O4 Pa1 Y1 in I4$_{1}$/amd, under biaxial strain of +4.5% in the (001) plane, other dimensions fixed / r²SCAN / static dielectric constant ε$_{0}$: 35.9
Au2 Cu1 Sn3 in C2/m, under biaxial strain of +1% in the (001) plane / PET-MAD-S 1.6 (machine-learned potential) / volume: 21.7 Å³ per atom
As2 B1 In1 in P$\bar{4}$m2, under biaxial strain of +1.5% in the (001) plane / LDA / volume: 20.0 Å³ per atom
zinc-blende iron mononitride, uniaxial strain ε = +0.8% along [110] / PBE / electronic density of states near the Fermi level (within about 0.2 eV): 0.654 states/eV per atom / mean magnitude of the group velocity on the Fermi surface: 3.648 10⁵ m/s / strain energy per atom: 0.419 meV per atom / uniaxial stress (tension positive): 1.894 GPa